When an O atom (bonded to 2 In and 2 Zn at 1.89 to 2.28 Å) in amorphous indium zinc oxide with an atomic In:Zn ratio of 2:1 (quenched sample no. 3, free of defects) is calculated with DFT (r2SCAN) (remark: such values missed their lab check; a learned potential made the glass), the quadrupole coupling C_Q of ¹⁷O is -3.29 MHz and the field-gradient asymmetry η is 0.56.
When a substitutional Y impurity at the In site (YIn) in InP (lowest-energy structure taken separately for each charge) is calculated with DD-r2SCAN, the isotropic principal value of the elastic dipole (positive if it expands the crystal) (charge 0) is 5.1 eV.
We ran DD-PBE0 on HSE06 geometries on Sc on Ga's site next to interstitial F in wurtzite GaN (space group P63mc) (charge 0, spin 1/2, about Cs symmetry, nucleus: F with 1 Sc at 1.94 Å and 1 N at 2.17 Å, part of the defect, 2.17 Å from the atom with the most spin) (remark: this charge is never the stable one) and found that its isotropic ¹⁹F hyperfine coupling a is 301 MHz, its axial ¹⁹F hyperfine coupling b (A∥ = a + 2b) is 152 MHz and its net spin on the atom (in its Voronoi cell) is 0.077 electrons.
We ran harmonic transition-state theory on optB88-vdW//rev-vdW-DF2 on H elimination from adsorbed Si3H8 to adsorbed SiH3SiHSiH3 on Si-terminated CoSi2(111) carrying 4.0 Cp/nm² (1.49 nm² of surface per periodic cell) (remark: the same calculation in rev-vdW-DF2 missed its lab check on clean surfaces' barriers; the layer has a lower arrangement that the search missed; the barrier may be too high, as the path starts above the reactants' lowest state) and found that its log10 of the forward rate constant in s⁻¹ (200 °C) is -3.5, its log10 of the forward rate constant in s⁻¹ (300 °C) is -0.9, its log10 of the forward rate constant in s⁻¹ (400 °C) is 0.9 and its log10 of the reaction probability per collision from the gas (300 °C, if the layer doesn't block it) is -11.4.
We ran rev-vdW-DF2 on NH decomposition (NH* → H* + N*) over Ir(211) already covered by 9.1 NH per nm² (1.09 nm² of surface per periodic cell) (remark: the barrier may be too high, as the path starts above the reactants' lowest state; the layer rearranges into a higher form than its reference, and a lower one may exist) and found that its N-H distance in the transition state (breaking bond) is 1.51 Å, its magnitude of the transition state's imaginary frequency (rigid slab) is 1126 cm-1, its net Bader charge on the adsorbate in the transition state is -0.56 e and its zero-point correction to the forward barrier is -0.21 eV.
When a Na–Na defect pair (NaZn–NaZn) in cubic ZnS (lowest-energy structure taken separately for each charge) is calculated with DFT (r2SCAN) (remark: not checked against measurements), the relaxation volume (charge 0) is 21.5 Å³, the slope of the formation energy with tensile biaxial strain in the (001) plane (charge 0, minimum over orientations) is -131 meV/%, the slope of the formation energy with tensile biaxial strain in the (001) plane (charge 0, maximum over orientations) is 8 meV/%, the slope of the formation energy with tensile strain under uniaxial stress along [110] (charge 0, minimum over orientations) is -75 meV/% and the slope of the formation energy with tensile strain under uniaxial stress along [110] (charge 0, maximum over orientations) is 52 meV/%.
We ran DFT (r2SCAN) on an O atom (bonded to 2 Ga and 1 Zn at 1.83 to 1.92 Å) in amorphous gallium zinc oxide with an atomic Ga:Zn ratio of 5:1 (quenched sample no. 7, free of defects) (remark: such values missed their lab check; a learned potential made the glass) and found that its quadrupole coupling C_Q of ¹⁷O is 6.65 MHz and its field-gradient asymmetry η is 0.33.
We ran r2SCAN ΔSCF on HSE06 geometries on an In atom (bonded to 5 O at 2.03 to 2.24 Å; 2.9 Å from the defect's centre; 2.5 Å into the amorphous In2O3 from the interface) at an O vacancy with added NH (charge +5; spin moment 1 μB; 1.3 Å into the amorphous In2O3 from the interface) in a stack of amorphous HfO2 on an amorphous In2O3 substrate (remark: atoms' shifts narrowly missed their lab check; one small model of the interface; the mean of any spin-split line; includes a wider rearrangement of the stack; atoms move off their sites; the passivant doesn't stay bonded at the defect) and found that its core-level In 3d binding-energy shift (relative to the same atom without the defect) is 1.05 eV.
When the band of the Hf-Cl stretch of Cl bonded to Hf (2 modes per cell) at the reacting site after the step O-H* + HfCl4 → O-HfCl3* + HCl on (10-10) face of AlN whose topmost Al atoms each carry one OH and whose topmost N atoms each carry one H (cell covering 0.9 square nanometres) is calculated with DFT (PBEsol) (remark: the product may have lower forms), the mean length of the stretching bonds is 2.368 Å.
When (Sc, V) co-doped rutile TiO2 with 1 Sc and 1 V on Ti sites in 16 formula units (Cm symmetry, lowest in energy of the configurations tested, zero-stress cell, axes as in ideal rutile (a ≤ b), single domain at constant strain and 0 K) is calculated with r2SCAN+rVV10 with PBEsol's Born charges and ε∞ (remark: this method missed its lab check; the cell is polar, so this may be a frozen ferroelectric's response; undoped rutile TiO2 comes out much too soft), the lowest principal static permittivity is 189, the middle principal static permittivity is 245 and the highest principal static permittivity is 254.
We ran r2SCAN+rVV10 on a Zr atom (in a molecule with no bond to the surface; bonded to 4 N) of intact adsorbed Zr(NMe2)4 on α-cristobalite SiO2(101) with 2.4 OSiMe3 and 2.4 OH per nm² (coverage 0.61 per nm²) (remark: one of several forms of this termination) and found that its shortest bond length Zr-N is 2.06 Å, its longest bond length Zr-N is 2.07 Å and its height above the adsorbate-free surface's top heavy atom is 1.3 Å.
We ran transition-state theory with Eckart tunneling on r2SCAN-D4//ωB97X-D3(BJ) on the gas-phase abstraction Ru(MeCp)2 + H → Ru(cyclo[C(CH2)CHCHCHCH])(MeCp) + H2 (remark: not checked against measurements) and found that its log10 of the rate constant in cm³ molecule⁻¹ s⁻¹ (100 °C, high-pressure limit) is -10.5, its log10 of the rate constant in cm³ molecule⁻¹ s⁻¹ (200 °C, high-pressure limit) is -10.4, its log10 of the rate constant in cm³ molecule⁻¹ s⁻¹ (300 °C, high-pressure limit) is -10.3 and its log10 of the rate constant in cm³ molecule⁻¹ s⁻¹ (400 °C, high-pressure limit) is -10.2.